Computed values

hexagonal lanthanum(III) oxide (P$\bar{3}$m1, No. 164), Y-for-La substitution ($\mathrm{Y_{La}}$), charge +1, spin 1/2, about C1 symmetry, nucleus: La with 7 O at 2.30 to 2.85 Å, 2.85 Å from the atom with the most spin by DD-PBE0 on HSE06 geometries (remark: the isotropic part lacks core polarization) => isotropic part of the ¹³⁹La hyperfine tensor -22.8 MHz, anisotropic HF constant b of ¹³⁹La (defined by A∥ = a + 2b) 8.80 MHz